- ZrV6Mn2 (C2/m): HSE06 (remark: doubtful: it includes the strain energy of another functional's geometry) ΔH_f 0.29 eV per atom
- zinc metastannate (Pnma): MACE-MPA-0 (machine-learned potential) ΔH_f -1.64 eV per atom
- ZrV2O7 (Pa-3): r2SCAN+D3(BJ) ΔH_f -2.86 eV per atom
- CsKLaBiSe4 (P2/m): PBEsol ΔH_f -1.27 eV per atom
- Sr2Sb2O2Se3 (C2/m): PBEsol ΔH_f -1.56 eV per atom
- ordered ScP0.5As0.5 (R-3m): r²SCAN ΔH_f -1.66 eV per atom
- Cu2HfS3 (P21/m): PET-MAD-S 1.6+D3(BJ) (machine-learned potential) ΔH_f -1.09 eV per atom
- Ta2Ru3Al (P4/mmm): PET-MAD-S 1.6 (machine-learned potential) ΔH_f -0.61 eV per atom
- Pb3Sn3Se2Te4 (C2/m): HSE06 ΔH_f -0.40 eV per atom
- calciotantite (CaTa4O11): r2SCAN+D3(BJ) ΔH_f -3.22 eV per atom
- Ti2NbAl9 (Immm): HSE06 (remark: doubtful: it includes the strain energy of another functional's geometry) ΔH_f -0.46 eV per atom
- ordered Sn0.5Ge0.5Si2N4 (Pm): WC (remark: doubtful: it includes the strain energy of another functional's geometry) ΔH_f -0.70 eV per atom
- TiWCoPtSi4 (Cm): HSE06 (remark: doubtful: it includes the strain energy of another functional's geometry) ΔH_f -0.33 eV per atom
- CrW5B8 (C2): r²SCAN (remark: doubtful) ΔH_f -0.27 eV per atom
- Y3Pt2Ni (P21/m): r2SCAN+rVV10 (remark: doubtful: it includes the strain energy of another functional's geometry) ΔH_f -1.02 eV per atom
- ordered HfTa0.5Nb0.5Ge (Immm): vdW-DF-cx (remark: doubtful: it includes the strain energy of another functional's geometry) ΔH_f -0.63 eV per atom
- RuIrS4 (P21/c): r²SCAN ΔH_f -0.57 eV per atom
- Sr2MgPd4Sb3 (P-4m2): r²SCAN ΔH_f -0.86 eV per atom
- Cu6BiAsTe8 (Amm2): mBEEF (remark: doubtful: it includes the strain energy of another functional's geometry) ΔH_f -0.10 eV per atom
- Zr3PtN (Cmcm): PET-OMAD-S (machine-learned potential) ΔH_f -1.32 eV per atom
- Sc2Pd2Ga (Immm): SevenNet-0 (machine-learned potential) ΔH_f -0.86 eV per atom
- ordered Cs0.25Rb0.75Se3 (P1): r²SCAN ΔH_f -0.62 eV per atom
- Zr2N2O (C2/m): BLYP (remark: doubtful: it includes the strain energy of another functional's geometry) ΔH_f -2.32 eV per atom
- Sr2AlGeP (P21/m): r²SCAN ΔH_f -0.87 eV per atom